Crystal, Case, Functional, Remark, "log10 of the reactive sticking probability at 300 °C, assuming no blocking by the layer"
reaction Ru(cymene)(chd)* → Ru(cyclo[CH2CHCHCHCHCH])(cymene)* + H* on Ru(10-15) precovered with 5.9 O per nm², "1.69 nm² cell, chd: 1,3-cyclohexadiene, cymene: p-cymene", harmonic transition-state theory on r²SCAN+rVV10//rev-vdW-DF2, "the same calculation in rev-vdW-DF2 missed its lab check on clean surfaces' barriers; the barrier may be far too high, as the path may not begin at the reactant's lowest pose; the layer rearranges into a higher form than its reference, and a lower one may exist; the search may have missed a lower arrangement of the layer; may be too fast, as any rise to the separated fragments isn't counted", 0.0